First-principles data

We ran RPBE//rev-vdW-DF2 on AlH(CH3)2 adsorbed on Al/Ni-terminated NiAl(110) precovered with 12.8 Al per nm² (0.94 nm² cell) (remark: the same calculation in rev-vdW-DF2 missed its lab check on clean surfaces) and found that its adsorption energy (negative if bound) is -0.83 eV and its change in adsorption energy from the clean surface (positive if weaker) is 0.24 eV.
We ran rev-vdW-DF2 on surface-bound SiCl<sub>4</sub> on silicon-terminated C54-TiSi<sub>2</sub>(111) (remark: this method missed its lab check) and found that its adsorption energy (negative if bound) is -0.38 eV and its formation energy (against HCl(g), SiH4(g) and H2(g)) is -3.54 eV.
We ran ωB97M-V//r2SCAN+rVV10 on Sn(NMe2)4 adsorbed on bare rutile SnO2(110) (undissociated, 0.78 molecules/nm²) (remark: not checked against measurements; depends on the slab's thickness) and found that its adsorption energy (negative if bound) is -3.44 eV.
When trifluoroacetylacetone (enol) adsorbed on amorphous SiO2 with 4.1 OH per nm² (undissociated, 0.69 molecules/nm²) is calculated with r2SCAN+rVV10 (remark: this method missed its lab check; one small patch, and a learned potential made the glass; the surface is metastable, as it has a lower form), the adsorption energy (negative if bound) is -1.05 eV.
When atomic Br adsorbed on bare Ru(0001) (coverage 0.99 per nm²) is calculated with rev-vdW-DF2 (remark: the same calculation in r2SCAN+rVV10 missed its lab check), the adsorption energy (negative if bound) is -3.79 eV and the adsorption energy (against half a free Br2 molecule) is -2.55 eV.
We ran RPBE-D3//r2SCAN+rVV10 on adsorbed NF<sub>3</sub> on a bare α-Al<sub>2</sub>O<sub>3</sub> (0001) surface (undissociated, 0.73 molecules/nm²) (remark: not checked against measurements; at best metastable, as a reacted form is lower in r2SCAN+rVV10) and found that its adsorption energy (negative if bound) is -0.34 eV.
When HBr on the chlorinated (-111) surface of monoclinic HfO<sub>2</sub>, carrying 2.3 terminal and 6.9 bridging Cl per nm² (undissociated, 0.76 molecules/nm²) is calculated with ωB97M-V//r2SCAN+rVV10 (remark: not checked against measurements), the adsorption energy (negative if bound) is -0.27 eV.
When PH3 adsorbed on amorphous Si3N4 with 4.3 NH2 and 4.3 NH per nm² (coverage 0.86 per nm², intact) is calculated with HSE06-D3//r2SCAN+rVV10 (remark: not checked against measurements; one small patch, and a learned potential made the glass; the surface is metastable, as it has a lower form), the adsorption energy (negative if bound) is -0.43 eV.
When AlCl3 on Mo(110) bearing a (2×1) half layer of O at threefold sites (coverage 0.89 per nm², intact) is calculated with vdW-DF2 (remark: not checked against measurements; counts from the monomer, though the vapour can be largely dimers; at best metastable, as a reacted form is lower in r2SCAN+rVV10), the adsorption energy (negative if bound) is -1.67 eV.
We ran optB88-vdW//rev-vdW-DF2 on SiClF3 adsorbed on Ru/Si-terminated CsCl-type RuSi(110) (remark: the same calculation in rev-vdW-DF2 missed its lab check) and found that its adsorption energy (negative if bound) is -0.35 eV and its formation energy (against HF(g), SiH4(g), HCl(g) and H2(g)) is -5.17 eV.
We ran RPBE-D3//r2SCAN+rVV10 on H<sub>2</sub>S adsorbed on Si(111)-(1×1)-F with monolayer F termination of the top Si atoms (undissociated, 0.87 molecules/nm²) (remark: not checked against measurements; an idealized termination) and found that its adsorption energy (negative if bound) is -0.09 eV.
We ran r2SCAN+rVV10 on CO2 adsorbed on bare Ni(111) (coverage 1.20 per nm², intact) (remark: this method missed its lab check) and found that its adsorption energy (negative if bound) is -0.26 eV.